Simulation summary

Tl2BaPbCl6 (P21/c)
functional: r²SCAN+rVV10
band centre from the valence band top (filled shells, Pb 6s): -5.66 eV
electrons per atom (filled shells, Pb 6p): 1.2
electrons per atom (filled shells, Cl 3p): 5.6
band centre from the valence band top (filled shells, Cl 3p): -1.61 eV

NaCu5O2(SeO3)2Cl3 (Pnma)
functional: r²SCAN+U
electrons per atom (filled shells, Cu 3d): 9.2
band centre from the valence band top (filled shells, Cu 3d): -3.45 eV
electrons per atom (filled shells, Se 4p): 2.1
band centre from the valence band top (filled shells, Se 4p): -5.31 eV
electrons per atom (filled shells, Cl 3p): 5.7
band centre from the valence band top (filled shells, Cl 3p): -1.55 eV

tetragonal GaZn₃Ag₄ (P4/mmm)
functional: DFT (r2SCAN)
interband ε2 (3 eV): 7.8
interband ε2 (5 eV): 3.0

trigonal CrMnKCl₆ (P3̄1c)
functional: r²SCAN+U+rVV10
electron mass (in the ab plane): 19 m_e

orthorhombic Ga₃Sr₃Ge₂ (Cmcm)
functional: DFT (r2SCAN)
interband ε2 (3 eV): 13
interband ε2 (5 eV): 5.7

Y2Rh4Ga5 (Fmmm)
functional: DFT (r2SCAN)
unscreened plasma energy of free electrons: 2.85 eV
least unscreened plasma energy over polarisations: 2.40 eV
lowest plasmon: 15.20 eV
plasmonic quality −ε1/ε2 at 633 nm: 0.03
sunlight absorbed by an opaque piece: 47 %
daylight through a 10 nm film: 30 %

hexagonal IrSrGe (P6₃/mmc)
functional: DFT (r2SCAN)
resistivity times mean free path along worst axis: 35.3 ×10⁻¹⁶ Ω m²

PaZr4S8 (R-3m)
functional: DFT (r2SCAN)
volume: 22.3 Å³/atom

U2Pd2Sn (P4/mbm)
functional: DFT (r2SCAN)
resistivity times mean free path along worst axis: 40.9 ×10⁻¹⁶ Ω m²

Cs3HgCl5 (Pnma)
functional: r²SCAN+rVV10 shifted to the HSE06 gap
onset of direct absorption at 1 per μm: 4.34 eV
calculated onset above band gap: 0.08 eV
onset of direct absorption at 10 per μm: 4.84 eV
direct absorption at 589 nm: 0.00 per μm
efficiency of an ideal solar cell 0.5 μm thick by direct absorption: 0.0 %

tetragonal Zn₈Au₅Ag (I4̄)
functional: DFT (r2SCAN)
permittivity at 633 nm (ε1): -20
permittivity at 633 nm (ε2): 23

orthorhombic MnTlP₃O₉ (Pnma)
functional: r²SCAN+U
electron density of states mass: 2.0 m_e
effective density of conduction states at 300 K: 7.1e+19 per cm³
distance to the next conduction band of its spin: 0.02 eV
hole density of states mass: 26 m_e
effective density of valence states at 300 K: 3.3e+21 per cm³
distance to the next valence band of its spin: 0.00 eV